First-principles data

| Compound | Symmetry | System | Method | Remark | Result |
|---|---|---|---|---|---|
| cubic HfNi4Pd | F-43m | - | r2SCAN meta-GGA | - | bulk modulus B_0 209 GPa |
| monoclinic Sc4SbTe4(2 0 1) | C2/m | - | r²SCAN+rVV10 | - | surface energy γ 0.58 J/m2 |
| hexagonal Y7Ag3(11-21) | P63mc | - | r2SCAN meta-GGA | - | surface energy γ 1.07 J/m2 |
| rhombohedral Sr2Mn3O8 | R-3m | - | r2SCAN meta-GGA | the magnetic order is undecided | maximum on-site magnetic moment 2.56 μ_B; J_s 0.00 T; ferromagnetic stabilization energy relative to the lowest competing magnetic order 0.0 meV per magnetic atom |
| monoclinic RuSi15C16 | Cm | - | r2SCAN meta-GGA | - | theoretical density 3.53 g/cm3; decomposition energy ΔE_d (compound minus competing phases) 134 meV per atom; crystal binding energy relative to isolated atoms 6.36 eV/atom |
| monoclinic BiIn7Sb24S48 | Cm | - | HSE06+D3 | - | calculated E_g (with SOC) 1.75 eV; theoretical density 4.65 g/cm3; decomposition energy ΔE_d (compound minus competing phases) 122 meV per atom |
| δ-RbPbI3 | - | - | r²SCAN+rVV10 | - | formation energy -1.15 eV/atom |
| hexagonal Ir7Sn4B3(10-10) | P63/m | - | r2SCAN meta-GGA | - | ΔE_ads(H2O) at the r²SCAN level -0.54 eV; ΔE_ads(NH3) at the r²SCAN level -0.94 eV; r2SCAN adsorption energy difference (H2O minus NH3) 0.396 eV |
| Np2Ni3Si | P63/mmc | - | r2SCAN meta-GGA | - | rms Fermi velocity 1.50 10⁵ m/s; plasma frequency ω_p along a 1.80 eV; b-axis plasma frequency 1.80 eV; ħω_p,c 2.47 eV |
| rhombohedral NiS2O6F2 | R-3 | - | r²SCAN+U+rVV10 | - | bulk modulus B_0 22 GPa |
| monoclinic AgCdAlTe3 | Cm | - | a search for surface states (r²SCAN+rVV10) | - | surface band gap (semilocal DFT) 0.92 eV |
| La2MnSb4 | P-4m2 | - | r2SCAN meta-GGA | - | theoretical density 6.57 g/cm3; decomposition energy ΔE_d (compound minus competing phases) 35 meV per atom; crystal binding energy relative to isolated atoms 3.96 eV/atom; N(E_F) 0.34 per eV per atom |
| orthorhombic LaNi4Rh | Cmmm | - | r2SCAN meta-GGA | - | maximum on-site magnetic moment 0.62 μ_B; J_s 0.29 T; modulus of the electron spin polarization P(E_F) 51 %; ferromagnetic stabilization energy relative to the lowest competing magnetic order 7 meV per magnetic atom |
| GdHfB4 | P6/mmm | - | r2SCAN meta-GGA | - | maximum on-site magnetic moment 7.07 μ_B; J_s 0.00 T; modulus of the electron spin polarization P(E_F) 0.00 %; ferromagnetic stabilization energy relative to the lowest competing magnetic order -13 meV per magnetic atom |
| hexagonal KGaGe(0001) | P63/mmc | - | r2SCAN meta-GGA | - | ionization potential (IP) 0.87 eV |
| trigonal Bi3ZrGe6O18 | P3 | - | r2SCAN meta-GGA | - | V/N 14.6 Å³ per atom |
| tetragonal CaNi4Ga2(1 0 0) | I4/mcm | - | r2SCAN meta-GGA | - | ΔE_ads of undissociated N2 at the r²SCAN level -0.78 eV |
| rhombohedral ScFeCo2(0001) | R-3m | - | r2SCAN meta-GGA | - | surface energy γ 2.27 J/m2 |
| CoNiSb2 | P-3m1 | (02-21) surface | r2SCAN meta-GGA | - | E_vac − E_F 4.60 eV |
| TaAl | Cmmm | (010) surface | RPA, on RPBE's structures | - | RPA adsorption energy of CO -1.56 eV |
| orthorhombic Ba2Ta2O7 | Cmcm | potassium on the barium site (KBa) | the study of a defect in HSE06 (with r²SCAN's lattice and size correction) | - | HSE06 donor ionization energy 3.26 eV; HSE06 defect acceptor level above the VBM 1.22 eV; deepest defect level from the nearest band edge (HSE06) 1.22 eV |
| CaCu2Al | P63/mmc | - | r2SCAN meta-GGA | - | bulk modulus B_0 61 GPa |
| orthorhombic Rb3Au7(1 1 0) | Cmmm | - | r2SCAN meta-GGA | - | E_vac − E_F 2.57 eV |
| orthorhombic CaCo3Si2 | Imma | - | r2SCAN meta-GGA | - | theoretical density 5.57 g/cm3; decomposition energy ΔE_d (compound minus competing phases) 52 meV per atom; crystal binding energy relative to isolated atoms 4.67 eV/atom; N(E_F) 0.42 per eV per atom |
| cubic CeIrSi | P213 | - | r²SCAN, from the Fermi surface | - | mean free-carrier plasma frequency ω_pl 1.75 eV |
| monoclinic ordered AgTe0.5S1.5 | Cc | - | r²SCAN+rVV10 | - | formation energy -0.09 eV/atom |
| monoclinic Ti3O(PO4)3 | P21/m | - | r²SCAN (on a learned potential's structures, which DFT didn't relax again where its forces were small, with any size correction from that potential's own relaxations) | here with no correction for the supercell's size | diffusion barrier of interstitial copper along the most favourable path 0.651 eV |
| rhombohedral Cs2NaCrF6(01-12) | R-3m | - | HSE06, as a correction to r²SCAN+rVV10 | - | ionization energy I from DFT-HSE06 6.05 eV; E_vac − E_CBM (HSE06, most stable face) 0.14 eV |
| orthorhombic MgRu2P | Cmcm | - | r2SCAN meta-GGA | - | V/N 14.3 Å³ per atom |
| monoclinic PbS3 | P21/m | - | r²SCAN+rVV10 | - | theoretical density 4.95 g/cm3; decomposition energy ΔE_d (compound minus competing phases) 84 meV per atom; crystal binding energy relative to isolated atoms 3.33 eV/atom |
| triclinic Bi8Ir7SbO32 | P1 | - | r²SCANh | - | V/N 12.7 Å³ per atom |
| cubic Co3Al3Si4 | Im-3m | - | r2SCAN meta-GGA | - | V/N 12.9 Å³ per atom |